compound & symmetry & system & expt. & method & result \\
\hline
Ta$_2$Pd & P4/nmm & - & - & r²SCAN & heat of formation -0.27 eV atom⁻¹ \\
VPd$_2$Au & P4/mmm & - & - & HSE06 & DOS near E$_F$ (about ±0.2 eV) 0.696 states/eV per atom; average v$_F$ 4.666 10⁵ m/s \\
TiMo$_3$Si$_2$C$_6$ & P3m1 & -0.75% uniaxial strain along [0001] & - & r²SCAN-L & atomic volume 12.0 Å^3/atom \\
D022 VPt$_3$ & I4/mmm & +0.75% uniaxial strain along [110] & unstrained VPt3 (phase not stated): ordered moment 1 μB (for V, 1.7 K, atomically ordered) & PBEsol & DOS near E$_F$ (about ±0.2 eV) 0.943 states/eV per atom; average v$_F$ 3.012 10⁵ m/s; spin polarisation in the vicinity of the Fermi level 25.68 %; max. atomic spin moment m$_s$ 0.478 μB; energy difference ΔE with respect to the unstrained lattice 0.884 meV per atom; stress along the uniaxial loading direction (positive for tension) 2.564 GPa \\
SrCaMgPSb & Cmc2$_1$ & - & - & r²SCAN & mean electronic dielectric constant ε$_∞$ 7.885; directionally averaged long-wavelength refractive index 2.808 \\
MgHfAu$_2$ & Fm-3m & on the lattice of MgHfPd2 & - & SOGGA & DOS near E$_F$ (about ±0.2 eV) 0.447 states/eV per atom; average v$_F$ 6.769 10⁵ m/s \\
monoclinic BaBiO3 & C2/m & +2% biaxial strain in the (001) plane, other dimensions held & - & PBEsol & lowest ω$_{opt}$(Γ) (< 0 if imaginary) 37.12 1/cm \\
FeSi-type CrSi & - & - & Young's modulus 269.78 GPa & PBEsol & DOS near E$_F$ (about ±0.2 eV) 1.048 states/eV per atom; polycrystalline shear modulus in the Voigt-Reuss-Hill approximation 135.4 GPa; aggregate Young's modulus Y (VRH) 337.6 GPa; single-crystal elastic constant C11 408.1 GPa; single-crystal elastic constant C12 128.9 GPa; single-crystal elastic constant C44 132.7 GPa \\